Simulation summary

B3LYP-D4/C-PCM with 12 explicit outer waters gives [CeCl(H2O)7]³⁺ dissolved in water (square antiprismatic, singlet) a mean Ce–Cl bond distance of 2.652 Å, an average cerium–water bond length of 2.426 Å, a n_HB donated to outer-shell waters of 12 and a number of hydrogen bonds accepted from outer-sphere water molecules of 1.